Calculations on Co<sub>4</sub>Fe<sub>9</sub> (space group I4/m, #87) with r2SCAN meta-GGA yield a cell volume per atom of 11.5 Å³/atom. With r2SCAN meta-GGA, we obtain for AlMn<sub>3</sub>Nb<sub>2</sub> (space group P6<sub>3</sub>/mmc, #194) a mass per unit volume of 7.07 g/cm3, an energy above the lowest-energy combination of other phases of -16 meV atom⁻¹, a cohesive energy E<sub>c</sub> of 4.55 eV atom⁻¹ and an electronic density of states at the Fermi level N(E<sub>F</sub>) of 0.57 per eV per atom. Calculations on the (001) face of Sn<sub>3</sub>InMgCs<sub>3</sub> (space group Pnma, #62) with r2SCAN meta-GGA yield a surface energy per unit area of 0.23 J/m2. With r2SCAN meta-GGA, we obtain for TaSiN<sub>3</sub> (space group P6<sub>3</sub>/mmc, #194) a cell volume per atom of 10.2 Å³/atom.